With DFT (PBEsol), we obtain for monoclinic WMo6 [C2/m] (+1.6% biaxial (001) strain at constant perpendicular cell length) a calculated bandgap energy of 0.00 eV.
Calculations on Ni2In-type MnFeGe [P63/mmc] with LAK yield a calculated bandgap energy of 0.00 eV.
Calculations on cubic ZrRuMnAl [F-43m] (+1.6% [001] uniaxial strain) with r2SCAN meta-GGA yield a calculated bandgap energy of 0.00 eV.
With HSE06 hybrid DFT, we obtain for AgC5N6H3 [P21/c] (+2.4% uniaxial strain along [001]) a calculated bandgap energy of 2.87 eV.
Calculations on monoclinic K2SrCd2Te4 [C2/m] (-1.6% (010) biaxial strain) with HSE06 hybrid DFT yield a calculated bandgap energy of 2.00 eV.
With B3PW91, we obtain for Ba2CuAgSb2 [P-6m2] (+1% uniaxial strain along [11-20]) a calculated bandgap energy of 0.83 eV.
With DFT (PBEsol), we obtain for rhombohedral NiGeO3 [R-3] (R-3 configuration, 25% heteroatomic pairs) a calculated bandgap energy of 0.99 eV.
Calculations on triclinic CoNi2Al8 [P-1] (same cell size and shape as CoNi2Sn8) with HSE06 hybrid DFT yield a calculated bandgap energy of 0.00 eV.
With HSE06 hybrid DFT, we obtain for tetragonal Hf2MoPb [P4/mmm] a calculated bandgap energy of 0.00 eV.
With r2SCAN+D3(BJ), we obtain for monoclinic Sb2AsS2 [C2/m] a calculated bandgap energy of 0.38 eV.
With HSE06+D3(BJ), we obtain for orthorhombic Si2C3 [Imma] (+2.4% (010) biaxial strain) a calculated bandgap energy of 0.00 eV.
With MN12-SX, we obtain for rhombohedral RaPtCl6 [R-3m] (-0.75% (0001) biaxial strain) a calculated bandgap energy of 3.27 eV.
Calculations on orthorhombic Pt3Hg5 [Cmmm] with r2SCAN meta-GGA yield a calculated bandgap energy of 0.00 eV.
Calculations on tetragonal manganese(II) nitride [I4/mmm] (+2% (001) biaxial strain) with DFT (PBEsol) (remark: not the ground state) yield a calculated bandgap energy of 0.00 eV.
Calculations on cubic CaTiPb2O6 [F-43m] with HSEsol+SOC yield a calculated bandgap energy of 3.50 eV.
With DD-PBE0, we obtain for orthorhombic carbon tetraiodide [Fdd2] a calculated bandgap energy of 2.21 eV.
Calculations on rhombohedral Bi3S4 [R-3m] (+0.8% (0001) biaxial strain) with HISS yield a calculated bandgap energy of 0.00 eV.
Calculations on rhombohedral VTiNbS6 [R3] (same cell size and shape as VHfNbS6) with TASK yield a calculated bandgap energy of 0.00 eV.
Calculations on trigonal SnZrMoSe6 [P3m1] with HSE06 hybrid DFT yield a calculated bandgap energy of 0.00 eV.
Calculations on cubic NiHf [Pm-3m] (same cell size and shape as NiTi) with DFT (PBEsol) yield a calculated bandgap energy of 0.00 eV.
Measurements on unstrained BN (h-BN, P63/mmc) find a band gap of 5.97 eV (approximate). With DFT-LDA, we obtain for hexagonal boron nitride (-4.5% biaxial (0001) strain at constant perpendicular cell length) a calculated bandgap energy of 3.72 eV.
With DFT (PBEsol), we obtain for cubic ZrCo5 [F-43m] (-3.6% [111] uniaxial strain) a calculated bandgap energy of 0.00 eV.
With r2SCAN meta-GGA, we obtain for orthorhombic Sr2Co2In [Immm] (spin-unpolarized) a calculated bandgap energy of 0.00 eV.
With DFT-LDA, we obtain for tetragonal Ag6CdGe [P4/mmm] a calculated bandgap energy of 0.00 eV.
Calculations on Al2P4N3As3 [Amm2] with rVV10 yield a calculated bandgap energy of 0.00 eV.
With GW (G0W0@r2SCAN), we obtain for monoclinic C2H10N2OSe3W [P21/c] (same cell size and shape as C2H10N2OS3W) a calculated bandgap energy of 3.64 eV.
With TASK, we obtain for monoclinic Sr2CaIn2As4 [C2/m] a calculated bandgap energy of 0.84 eV.
Calculations on Ac2SeTeH2 [P-3m1] (on the lattice of Ac2SeTeF2) with HSE06 hybrid DFT yield a calculated bandgap energy of 2.93 eV.
With DD-r2SCANH, we obtain for K4NiPdS4 [C2/m] (-3.6% biaxial strain in the (001) plane, other dimensions held) a calculated bandgap energy of 2.71 eV.
With HSE06 hybrid DFT, we obtain for tetragonal KNaAl2Ge2 [P4mm] a calculated bandgap energy of 0.00 eV.
With HSE06 hybrid DFT, we obtain for hexagonal bismuth monotelluride [P63/mmc] a calculated bandgap energy of 0.00 eV.
With HSE06 hybrid DFT, we obtain for monoclinic Ru2As3P [Pm] a calculated bandgap energy of 0.87 eV.